Simulation summary

## MgCd3S2Se2 (R3m)
HSE results
calculated largest gap near EF: 1.830 eV
calculated energy gap between occupied and unoccupied states: 1.830 eV